Computed values

With r2SCAN+rVV10, we obtain for the reaction Ge-O + HBr → Ge-Br + H-O of one molecule with one Ge-O bond in amorphous GeO2 (at one 1.75 Å bond picked for a low transition state, with the attacked Ge bonded to 4 O, and the leaving O to 2 Ge at an angle of 127° to the bond, with the molecule beside it, before it reacts) (remark: a learned potential made the glass) a distance from the attacked Ge to the leaving O of 1.75 Å, a distance from the attacked Ge to the molecule's Br of 5.11 Å, a distance from the molecule's Br to the transferred H of 1.44 Å and a distance from the leaving O to the transferred H of 2.84 Å.